DFT results

Formula  Symmetry  System  Theory  Effective mass of electrons [m₀]
ordered In0.6Sc0.4N  C2/m  +1% axial strain in the [001] direction  LDA  0.18
Mg2AgAlTe4  I-42m  -0.5% biaxial strain in the (100) plane  r2SCAN  0.17